CuSe in Fm-3m; GGA-PBEsol; single-crystal elastic constant C44 22.13 GPa; polycrystalline Poisson's ratio ν (Hill average) 0.347; longitudinal wave speed c_L in a polycrystal 4.579 km/s; transverse elastic wave velocity in the polycrystal 2.218 km/s; elastic Debye temperature θ_D 293.8 K